DFT results

When the point defect Sc_C in cubic diamond (C) (q = -1, n_def = 1 × 10²⁰ cm⁻³, no scattering by free carriers) is calculated with PBEsol (partly with r2SCAN force constants) + T-matrix and Boltzmann transport (remark: the same calculation in r2SCAN missed its lab check on dopants that give free carriers; from a small supercell, whose images affect the defect strongly), the mean phonon-defect scattering rate (4 THz) is 310 ns⁻¹, the mean phonon-defect scattering rate (6 THz) is 41 ns⁻¹, the mean phonon-defect scattering rate (8 THz) is 34 ns⁻¹, the mean phonon-defect scattering rate (12 THz) is 92 ns⁻¹, the mean phonon-defect scattering rate (16 THz) is 190 ns⁻¹ and the mean phonon-defect scattering rate (24 THz) is 120 ns⁻¹.
When P on O's site in wurtzite ZnO [P63mc] (neutral, 1 unpaired electron, 1e20 defects/cm³) is calculated with PBEsol (partly with r2SCAN force constants) + T-matrix and Boltzmann transport (remark: the same calculation in r2SCAN missed its lab check; leaves out scattering by the defect's spin or reorientation; the change in the bonds probably reaches beyond the atoms calculated; sensitive to a small gap between the defect's levels), the mean phonon-defect scattering rate (1.5 THz) is 18 ns⁻¹, the mean phonon-defect scattering rate (2 THz) is 80 ns⁻¹, the mean phonon-defect scattering rate (3 THz) is 60 ns⁻¹ and the mean phonon-defect scattering rate (4 THz) is 50 ns⁻¹.
When the point defect Be_Si in diamond cubic Si [Fd-3m, cubic] (q = -2, n_def = 1 × 10²⁰ cm⁻³, no scattering by free carriers) is calculated with HSE06 (partly with r2SCAN force constants) + T-matrix and Boltzmann transport (remark: the same calculation in r2SCAN missed its lab check on dopants that give free carriers), the mean phonon-defect scattering rate (1 THz) is 0.029 ns⁻¹, the mean phonon-defect scattering rate (1.5 THz) is 0.14 ns⁻¹, the mean phonon-defect scattering rate (2 THz) is 0.46 ns⁻¹, the mean phonon-defect scattering rate (3 THz) is 2.9 ns⁻¹, the mean phonon-defect scattering rate (4 THz) is 13 ns⁻¹ and the mean phonon-defect scattering rate (6 THz) is 24 ns⁻¹.
When O on As's site in zinc-blende AlAs [F-43m] (charge +1, O relaxed off the site, no free-carrier scattering, 1e20 defects/cm³) is calculated with PBEsol (partly with r2SCAN force constants) + T-matrix and Boltzmann transport (remark: the same calculation in r2SCAN missed its lab check on dopants that give free carriers; the defect's scattering is probably a little low), the mean phonon-defect scattering rate (0.5 THz) is 0.057 ns⁻¹, the mean phonon-defect scattering rate (1 THz) is 1.1 ns⁻¹, the mean phonon-defect scattering rate (1.5 THz) is 9.1 ns⁻¹, the mean phonon-defect scattering rate (2 THz) is 55 ns⁻¹, the mean phonon-defect scattering rate (3 THz) is 110 ns⁻¹ and the mean phonon-defect scattering rate (4 THz) is 110 ns⁻¹.
When the point defect Fe_C in beta-SiC (1×10²⁰ defects per cm³, +1 charge state, spin 1/2, Fe relaxed to an interstitial-like position next to its vacated site, excluding scattering by free carriers) is calculated with HSE06 (partly with r2SCAN force constants) + T-matrix and Boltzmann transport (remark: the same calculation in r2SCAN missed its lab check on dopants that give free carriers; the defect's scattering is probably a little low; leaves out scattering by the defect's spin or reorientation; from a small supercell, whose images affect the defect strongly), the mean phonon-defect scattering rate (2 THz) is 0.95 ns⁻¹, the mean phonon-defect scattering rate (3 THz) is 13 ns⁻¹, the mean phonon-defect scattering rate (4 THz) is 250 ns⁻¹, the mean phonon-defect scattering rate (6 THz) is 170 ns⁻¹, the mean phonon-defect scattering rate (8 THz) is 170 ns⁻¹ and the mean phonon-defect scattering rate (12 THz) is 140 ns⁻¹.
When the point defect Hf_Ge in diamond-cubic Ge [Fd-3m, cubic] (zero net charge, vacancy-interstitial-type complex with hafnium off-center, concentration 1x10^20 cm^-3) is calculated with r2SCAN + T-matrix and Boltzmann transport (remark: this method missed its lab check; rough, as its electronic state depends on the k-points), the mean phonon-defect scattering rate (0.5 THz) is 0.77 ns⁻¹, the mean phonon-defect scattering rate (1 THz) is 55 ns⁻¹, the mean phonon-defect scattering rate (1.5 THz) is 150 ns⁻¹, the mean phonon-defect scattering rate (2 THz) is 96 ns⁻¹, the mean phonon-defect scattering rate (3 THz) is 150 ns⁻¹ and the mean phonon-defect scattering rate (4 THz) is 170 ns⁻¹.
We ran r2SCAN + T-matrix and Boltzmann transport on the point defect H_O in β-Ga2O3 [C2/m, monoclinic] (3-fold O site (bonded to 2 tetrahedral Ga), q = +1, without phonon–carrier scattering, defect density 1e20 cm⁻³) (remark: this method missed its lab check on dopants that give free carriers; the defect's scattering is probably a little low) and found that its mean phonon-defect scattering rate (1.5 THz) is 0.88 ns⁻¹, its mean phonon-defect scattering rate (2 THz) is 2.9 ns⁻¹, its mean phonon-defect scattering rate (3 THz) is 35 ns⁻¹, its mean phonon-defect scattering rate (4 THz) is 46 ns⁻¹ and its mean phonon-defect scattering rate (6 THz) is 53 ns⁻¹.
We ran r2SCAN + T-matrix and Boltzmann transport on the point defect O_As in zinc-blende GaAs [F-43m, cubic] (1×10²⁰ cm⁻³ defects in the -1 charge state, O displaced from the lattice site on relaxation, without phonon–carrier scattering) (remark: this method missed its lab check on dopants that give free carriers; the defect's scattering is probably a little low; rough, as a distortion around the defect is nearly unstable) and found that its mean phonon-defect scattering rate (0.5 THz) is 1.1 ns⁻¹, its mean phonon-defect scattering rate (1 THz) is 140 ns⁻¹, its mean phonon-defect scattering rate (1.5 THz) is 42 ns⁻¹, its mean phonon-defect scattering rate (2 THz) is 46 ns⁻¹, its mean phonon-defect scattering rate (3 THz) is 97 ns⁻¹ and its mean phonon-defect scattering rate (4 THz) is 61 ns⁻¹.
We ran HSE06 (partly with r2SCAN force constants) + T-matrix and Boltzmann transport on As on Al's site in wurtzite AlN [P63mc] (charge -2, As relaxed off the site, no free-carrier scattering, 1e20 defects/cm³) (remark: the same calculation in r2SCAN missed its lab check on dopants that give free carriers; the defect's scattering is probably a little low; from a small supercell, whose images affect the defect strongly) and found that its mean phonon-defect scattering rate (2 THz) is 6.7 ns⁻¹, its mean phonon-defect scattering rate (3 THz) is 240 ns⁻¹, its mean phonon-defect scattering rate (4 THz) is 120 ns⁻¹, its mean phonon-defect scattering rate (6 THz) is 220 ns⁻¹, its mean phonon-defect scattering rate (8 THz) is 200 ns⁻¹ and its mean phonon-defect scattering rate (12 THz) is 180 ns⁻¹.
When the point defect P_B in zinc-blende BN (q = +1, S = 1/2, n_def = 1 × 10²⁰ cm⁻³, no scattering by free electrons or holes) is calculated with HSE06 (partly with r2SCAN force constants) + T-matrix and Boltzmann transport (remark: the same calculation in r2SCAN missed its lab check on dopants that give free carriers; the defect's scattering is probably a little low; leaves out scattering by the defect's spin or reorientation), the mean phonon-defect scattering rate (3 THz) is 0.10 ns⁻¹, the mean phonon-defect scattering rate (4 THz) is 0.34 ns⁻¹, the mean phonon-defect scattering rate (6 THz) is 2.1 ns⁻¹, the mean phonon-defect scattering rate (8 THz) is 9.4 ns⁻¹, the mean phonon-defect scattering rate (12 THz) is 160 ns⁻¹ and the mean phonon-defect scattering rate (16 THz) is 120 ns⁻¹.
We ran HSE06 (partly with r2SCAN force constants) + T-matrix and Boltzmann transport on the point defect Au_In in Ga1 In1 O4 Zn1 [R3m, rhombohedral] (ordered cell, defect charge +2, defect density 1e20 cm⁻³, scattering by free carriers not included) (remark: the same calculation in r2SCAN missed its lab check on dopants that give free carriers; the defect's scattering is probably a little low; the change in the bonds probably reaches beyond the atoms calculated; the real, disordered material conducts heat much less well) and found that its mean phonon-defect scattering rate (0.5 THz) is 0.029 ns⁻¹, its mean phonon-defect scattering rate (1 THz) is 0.42 ns⁻¹, its mean phonon-defect scattering rate (1.5 THz) is 2.3 ns⁻¹, its mean phonon-defect scattering rate (2 THz) is 10 ns⁻¹, its mean phonon-defect scattering rate (3 THz) is 61 ns⁻¹ and its mean phonon-defect scattering rate (4 THz) is 85 ns⁻¹.
When the point defect Be_B in zinc-blende BAs (q = -1, n_def = 1 × 10²⁰ cm⁻³, no scattering by free carriers) is calculated with PBEsol (partly with r2SCAN force constants) + T-matrix and Boltzmann transport (remark: the same calculation in r2SCAN missed its lab check on dopants that give free carriers), the mean phonon-defect scattering rate (1.5 THz) is 0.072 ns⁻¹, the mean phonon-defect scattering rate (2 THz) is 0.24 ns⁻¹, the mean phonon-defect scattering rate (3 THz) is 1.7 ns⁻¹, the mean phonon-defect scattering rate (4 THz) is 16 ns⁻¹, the mean phonon-defect scattering rate (6 THz) is 25 ns⁻¹ and the mean phonon-defect scattering rate (8 THz) is 23 ns⁻¹.
We ran HSE06 (partly with r2SCAN force constants) + T-matrix and Boltzmann transport on the point defect Be_Hf in baddeleyite-type HfO2 (charge state -2, off-site Be (interstitial–vacancy-like), free-carrier scattering neglected, defect concentration 1×10²⁰ cm⁻³) (remark: the same calculation in r2SCAN missed its lab check on dopants that give free carriers; the defect's scattering is probably a little low; the host's anharmonic force constants fit less well than usual) and found that its mean phonon-defect scattering rate (1.5 THz) is 12 ns⁻¹, its mean phonon-defect scattering rate (2 THz) is 37 ns⁻¹, its mean phonon-defect scattering rate (3 THz) is 74 ns⁻¹, its mean phonon-defect scattering rate (4 THz) is 82 ns⁻¹, its mean phonon-defect scattering rate (6 THz) is 100 ns⁻¹ and its mean phonon-defect scattering rate (8 THz) is 95 ns⁻¹.
When the point defect Cd_Ga in hexagonal GaN (q = -1, n_def = 1 × 10²⁰ cm⁻³, no scattering by free carriers) is calculated with HSE06 (partly with r2SCAN force constants) + T-matrix and Boltzmann transport (remark: the same calculation in r2SCAN missed its lab check on dopants that give free carriers; the defect's scattering is probably a little low), the mean phonon-defect scattering rate (1 THz) is 0.064 ns⁻¹, the mean phonon-defect scattering rate (1.5 THz) is 0.42 ns⁻¹, the mean phonon-defect scattering rate (2 THz) is 2.1 ns⁻¹, the mean phonon-defect scattering rate (3 THz) is 94 ns⁻¹, the mean phonon-defect scattering rate (4 THz) is 68 ns⁻¹ and the mean phonon-defect scattering rate (6 THz) is 44 ns⁻¹.
When interstitial Zn in MgO [Fm-3m] (charge +2, no free-carrier scattering, 1e20 defects/cm³) is calculated with PBEsol (partly with r2SCAN force constants) + T-matrix and Boltzmann transport (remark: the same calculation in r2SCAN missed its lab check on dopants that give free carriers; the defect's scattering is probably a little low), the mean phonon-defect scattering rate (2 THz) is 570 ns⁻¹, the mean phonon-defect scattering rate (3 THz) is 640 ns⁻¹, the mean phonon-defect scattering rate (4 THz) is 330 ns⁻¹, the mean phonon-defect scattering rate (6 THz) is 320 ns⁻¹, the mean phonon-defect scattering rate (8 THz) is 200 ns⁻¹ and the mean phonon-defect scattering rate (12 THz) is 320 ns⁻¹.
We ran r2SCAN + T-matrix and Boltzmann transport on the point defect Fe_Ge in zinc-blende Ge0.5Si0.5 [F-43m, cubic] (ordered host, 1×10²⁰ defects per cm³ in charge state 0) (remark: this method missed its lab check; the real, disordered material conducts heat much less well) and found that its mean phonon-defect scattering rate (0.5 THz) is 0.011 ns⁻¹, its mean phonon-defect scattering rate (1 THz) is 0.18 ns⁻¹, its mean phonon-defect scattering rate (1.5 THz) is 0.90 ns⁻¹, its mean phonon-defect scattering rate (2 THz) is 3.1 ns⁻¹, its mean phonon-defect scattering rate (3 THz) is 19 ns⁻¹ and its mean phonon-defect scattering rate (4 THz) is 26 ns⁻¹.
We ran r2SCAN + T-matrix and Boltzmann transport on the point defect In_Be in wurtzite BeO (q = +1, n_def = 1 × 10²⁰ cm⁻³, no scattering by free carriers) (remark: this method missed its lab check on dopants that give free carriers; the defect's scattering is probably a little low) and found that its mean phonon-defect scattering rate (3 THz) is 140 ns⁻¹, its mean phonon-defect scattering rate (4 THz) is 440 ns⁻¹, its mean phonon-defect scattering rate (6 THz) is 71 ns⁻¹, its mean phonon-defect scattering rate (8 THz) is 67 ns⁻¹, its mean phonon-defect scattering rate (12 THz) is 100 ns⁻¹ and its mean phonon-defect scattering rate (16 THz) is 110 ns⁻¹.
When As on Sn's site in rutile SnO2 [P42/mnm] (charge +1, no free-carrier scattering, 1e20 defects/cm³) is calculated with r2SCAN + T-matrix and Boltzmann transport (remark: this method missed its lab check on dopants that give free carriers; the defect's scattering is probably a little low), the mean phonon-defect scattering rate (1.5 THz) is 0.36 ns⁻¹, the mean phonon-defect scattering rate (2 THz) is 1.3 ns⁻¹, the mean phonon-defect scattering rate (3 THz) is 14 ns⁻¹, the mean phonon-defect scattering rate (4 THz) is 39 ns⁻¹, the mean phonon-defect scattering rate (6 THz) is 66 ns⁻¹ and the mean phonon-defect scattering rate (8 THz) is 98 ns⁻¹.
We ran HSE06 (partly with r2SCAN force constants) + T-matrix and Boltzmann transport on the point defect W_B in zinc-blende BP (charge state +1, 2 unpaired electrons, free-carrier scattering neglected, defect concentration 1 × 10²⁰ cm⁻³) (remark: the same calculation in r2SCAN missed its lab check on dopants that give free carriers; leaves out scattering by the defect's spin or reorientation; from a small supercell, whose images affect the defect strongly) and found that its mean phonon-defect scattering rate (1.5 THz) is 2.4 ns⁻¹, its mean phonon-defect scattering rate (2 THz) is 20 ns⁻¹, its mean phonon-defect scattering rate (3 THz) is 360 ns⁻¹, its mean phonon-defect scattering rate (4 THz) is 49 ns⁻¹, its mean phonon-defect scattering rate (6 THz) is 110 ns⁻¹ and its mean phonon-defect scattering rate (8 THz) is 180 ns⁻¹.
When the point defect Rh_In in bixbyite In2O3 (indium site of S6 point symmetry, uncharged, [defect] = 1 × 10²⁶ m⁻³) is calculated with r2SCAN + T-matrix and Boltzmann transport (remark: this method missed its lab check), the mean phonon-defect scattering rate (0.5 THz) is 0.0088 ns⁻¹, the mean phonon-defect scattering rate (1 THz) is 0.11 ns⁻¹, the mean phonon-defect scattering rate (1.5 THz) is 0.50 ns⁻¹, the mean phonon-defect scattering rate (2 THz) is 1.6 ns⁻¹, the mean phonon-defect scattering rate (3 THz) is 20 ns⁻¹ and the mean phonon-defect scattering rate (4 THz) is 28 ns⁻¹.
When the point defect F_N in wurtzite InN [P63mc, hexagonal] (q = +2, n_def = 1 × 10²⁰ cm⁻³, no scattering by free carriers) is calculated with r2SCAN + T-matrix and Boltzmann transport (remark: this method missed its lab check on dopants that give free carriers; the defect's scattering is probably a little low), the mean phonon-defect scattering rate (0.5 THz) is 0.015 ns⁻¹, the mean phonon-defect scattering rate (1 THz) is 0.31 ns⁻¹, the mean phonon-defect scattering rate (1.5 THz) is 2.5 ns⁻¹, the mean phonon-defect scattering rate (2 THz) is 23 ns⁻¹, the mean phonon-defect scattering rate (3 THz) is 56 ns⁻¹ and the mean phonon-defect scattering rate (4 THz) is 43 ns⁻¹.
We ran PBEsol (partly with r2SCAN force constants) + T-matrix and Boltzmann transport on the point defect Se_N in beta-Si3N4 [P63/m, hexagonal] (N position 2c on the triad axis, defect charge +1, n_defect = 1 × 10²⁰ cm⁻³, carrier–phonon scattering omitted) (remark: the same calculation in r2SCAN missed its lab check on dopants that give free carriers; the defect's scattering is probably a little low; this method makes the pure crystal's conductivity far too high) and found that its mean phonon-defect scattering rate (2 THz) is 2.3 ns⁻¹, its mean phonon-defect scattering rate (3 THz) is 94 ns⁻¹, its mean phonon-defect scattering rate (4 THz) is 300 ns⁻¹, its mean phonon-defect scattering rate (6 THz) is 130 ns⁻¹, its mean phonon-defect scattering rate (8 THz) is 100 ns⁻¹ and its mean phonon-defect scattering rate (12 THz) is 120 ns⁻¹.
We ran HSE06 (partly with r2SCAN force constants) + T-matrix and Boltzmann transport on the point defect O_i in zinc-blende AlSb (q = -2, n_def = 1 × 10²⁰ cm⁻³, no scattering by free carriers) (remark: the same calculation in r2SCAN missed its lab check on dopants that give free carriers; the defect's scattering is probably a little low) and found that its mean phonon-defect scattering rate (0.5 THz) is 0.18 ns⁻¹, its mean phonon-defect scattering rate (1 THz) is 3.3 ns⁻¹, its mean phonon-defect scattering rate (1.5 THz) is 31 ns⁻¹, its mean phonon-defect scattering rate (2 THz) is 94 ns⁻¹ and its mean phonon-defect scattering rate (3 THz) is 120 ns⁻¹.
When the point defect N_P in ZB InP (neutral, defect concentration 1 × 10²⁰ cm⁻³) is calculated with PBEsol (partly with r2SCAN force constants) + T-matrix and Boltzmann transport (remark: the same calculation in r2SCAN missed its lab check), the mean phonon-defect scattering rate (0.5 THz) is 0.0086 ns⁻¹, the mean phonon-defect scattering rate (1 THz) is 0.36 ns⁻¹, the mean phonon-defect scattering rate (1.5 THz) is 6.4 ns⁻¹, the mean phonon-defect scattering rate (2 THz) is 49 ns⁻¹ and the mean phonon-defect scattering rate (3 THz) is 43 ns⁻¹.
When the point defect N_P in zinc-blende GaP (neutral, defect concentration 1 × 10²⁰ cm⁻³) is calculated with r2SCAN + T-matrix and Boltzmann transport (remark: this method missed its lab check), the mean phonon-defect scattering rate (0.5 THz) is 0.0014 ns⁻¹, the mean phonon-defect scattering rate (1 THz) is 0.030 ns⁻¹, the mean phonon-defect scattering rate (1.5 THz) is 0.25 ns⁻¹, the mean phonon-defect scattering rate (2 THz) is 1.4 ns⁻¹ and the mean phonon-defect scattering rate (3 THz) is 23 ns⁻¹.